## Nb2CN in Cmc21
DFT (LDA) results
density of electronic states g(E) within roughly 0.2 eV on either side of the Fermi level: 0.520 states/eV per atom

## monoclinic CaSe2O5 (calcium diselenite) in C2/c
r2SCAN+D3(BJ)-ATM results
computed widest gap in the density of states around EF: 4.081 eV
computed energy of the lowest unoccupied state relative to the highest occupied state: 4.081 eV

## Sn3Ge13 in Cm, neutral Ge vacancy (site 4 of 9), 32-atom cell
DFT (r2SCAN) results
mean outward NN displacement Δr around the defect: -0.287 Å
largest host-atom relaxation distance: 0.368 Å

## monoclinic InNbO4 (indium niobate) in C2/m
hybrid DFT (HSE06) results
heat of formation: -2.31 eV per atom

## Ti2W in P21/m, (010) surface, 11.2 Å film
DFT (r2SCAN) results
surface energy σ: 2.24 J/m2

## tetragonal Ba2Pt3ZnSi4 in P-4m2, neutral interstitial Si, calculated in a cell of 30 atoms
hybrid DFT (HSE06) results
density of electronic states g(E) within roughly 0.4 eV on either side of the Fermi level: 0.332 states/eV per atom

## trigonal TaMo2Se2Te4 in P3m1, neutral missing Te atom (site 4 of 4), calculated in a cell of 36 atoms
hybrid DFT (HSE06) results
remark: doubtful: the cells may differ in a second way, such as a distortion that only some of them made, so their differences needn't come from the stated change
density of electronic states g(E) within roughly 0.4 eV on either side of the Fermi level: 0.280 states/eV per atom

## rhombohedral PtNi3 in R-3m
DFT (r2SCAN) results
remark: doubtful: a label or description may not fit the structure that was computed
single-crystal elastic constant C11: 359.3 GPa
single-crystal elastic constant C12: 165.3 GPa
single-crystal elastic constant C13: 144.9 GPa
single-crystal elastic constant C33: 372.0 GPa
single-crystal elastic constant C44: 80.58 GPa

## rhombohedral CaPdCuZn in R3m
HSEsol results
density of electronic states g(E) within roughly 0.4 eV on either side of the Fermi level: 0.337 states/eV per atom

## tetragonal MgS (magnesium sulfide) in P4_2/mnm
PET-MAD-S 1.6+D3(BJ) (machine-learned potential) results
heat of formation: -1.69 eV per atom
measured: MgS (niningerite, Fm-3m): formation enthalpy -348 kJ/mol (298.15 K)

## rhombohedral Y2PTe in R3m, S dopant on a P site, with 25% sulfur
DFT (r2SCAN) results
cell length a: 4.069 Å
cell parameter along the c axis: 21.62 Å
mean distance between the dopant and its 6 nearest neighbours: 2.813 Å
relative variation of the volume per atom: -0.957 %

## orthorhombic tin monoselenide in Pnma, 2D slab, 1 ML
MS2 results
average electron effective mass: 0.17 m_e